K₃Ta₂AsSe₁₁ (No. 9) / revPBE / computed direct band gap: 1.33 eV